Calculated properties

1. PZO (Pm-3m), on the lattice of PbTiO3: LAK softest optical mode frequency at q = 0 (negative if unstable) -187.8 1/cm
2. intermetallic AgAl3 (P4/mmm), -2% biaxial strain in the (001) plane: PET-OMAD-S (machine-learned potential) softest optical mode frequency at q = 0 (negative if unstable) 81.48 1/cm
3. calcium magnesium sulfide (CaMgS2) (P4/mmm): LDA softest optical mode frequency at q = 0 (negative if unstable) 113.8 1/cm
4. tantalum tin telluride (TaSnTe4), nanosheet: PET-OMAD-S (machine-learned potential) softest optical mode frequency at q = 0 (negative if unstable) 17.81 1/cm